Computed values

Ge3Sb6SeS2Te9, sheet; LDA (remark: doubtful: it includes the strain energy of another functional's geometry); alloy formation energy referenced to the corresponding GeSb2SeTe3 and GeSb2STe3 sheets: 2.728 meV atom⁻¹